DFT (r2SCAN) gives a neutral nickel vacancy (site 1 of 3) in CrRh₂Ni₅ (Pbam) (32-atom cell) an average outward displacement of the defect's nearest neighbors of -0.026 angstrom and a maximum atomic displacement in the host lattice of 0.107 angstrom.
r2SCAN+D3(BJ) gives neutral iodine on the zinc site in ZnSbI (Cmcm) (30-atom cell) an average outward displacement of the defect's nearest neighbors of 0.445 angstrom and a maximum atomic displacement in the host lattice of 0.563 angstrom.
DFT (r2SCAN) predicts that a neutral Co vacancy in CoCuIn2 (P4/mmm) (32-atom cell) has an average outward displacement of the defect's nearest neighbors of -0.050 angstrom and a maximum atomic displacement in the host lattice of 0.114 angstrom.
DFT (r2SCAN) predicts that a neutral Zn-on-Cu antisite (14-fold site) in Cu3ZnAl2 (Imma) (24-atom cell) has an average outward displacement of the defect's nearest neighbors of 0.018 angstrom and a maximum atomic displacement in the host lattice of 0.097 angstrom.
DFT (r2SCAN) predicts that neutral gallium on the aluminum site (4-fold site) in ordered SrAu₂Ga₀.₅Al₁.₅ (P4̄m2) (30-atom cell) has an average outward displacement of the defect's nearest neighbors of 0.032 angstrom and a maximum atomic displacement in the host lattice of 0.137 angstrom.
DFT (r2SCAN) gives a neutral aluminum vacancy in ordered In₀.₇₅Al₀.₂₅P₀.₇₅As₀.₂₅ (Pmm2) (32-atom cell) an average outward displacement of the defect's nearest neighbors of 0.018 angstrom and a maximum atomic displacement in the host lattice of 0.080 angstrom.
DFT (r2SCAN) predicts that a neutral platinum vacancy (site 3 of 4) in MoPt₉In₂ (P4/mmm) (24-atom cell) has an average outward displacement of the defect's nearest neighbors of -0.012 angstrom and a maximum atomic displacement in the host lattice of 0.048 angstrom.
DFT (r2SCAN) predicts that a neutral Ga-on-Co antisite in Mg2Co3Ga (R-3m) (24-atom cell) has an average outward displacement of the defect's nearest neighbors of 0.045 angstrom and a maximum atomic displacement in the host lattice of 0.096 angstrom.
r2SCAN+rVV10 predicts that neutral molybdenum on the tellurium site in ordered MoSe₁.₅Te₀.₅ (R3m) (24-atom cell) has an average outward displacement of the defect's nearest neighbors of -0.087 angstrom and a maximum atomic displacement in the host lattice of 0.094 angstrom.
DFT (r2SCAN) predicts that a neutral magnesium vacancy in Mg₂Y₂Cu (C2/c) (30-atom cell) has an average outward displacement of the defect's nearest neighbors of -0.040 angstrom and a maximum atomic displacement in the host lattice of 0.419 angstrom.
DFT (r2SCAN) gives a neutral aluminum vacancy (next to 11 Al, 1 Cu, 1 Ir and 2 Pt) in IrPt₂CuAl₈ (C222) (36-atom cell) an average outward displacement of the defect's nearest neighbors of -0.030 angstrom and a maximum atomic displacement in the host lattice of 0.569 angstrom.
DFT (r2SCAN) predicts that neutral zinc on the magnesium site in MgCdZnO₃ (P6₃mc) (48-atom cell) has an average outward displacement of the defect's nearest neighbors of 0.009 angstrom and a maximum atomic displacement in the host lattice of 0.012 angstrom.